Simulation summary

Ti3O in R32
functional: GGA-PBEsol
electronic DOS in a window of about ±0.4 eV centered on the Fermi energy: 0.726 states/eV per atom

Sn$_3$Ag$_3$Y$_3$SrBa$_2$ in Imm2, biaxially strained by +1% in the (100) plane
functional: HSE
electronic DOS in a window of about ±0.4 eV centered on the Fermi energy: 0.452 states/eV per atom
energy relative to the unstrained structure: 1.289 meV per atom
⟨σ$_∥$⟩ (tension positive): 0.725 GPa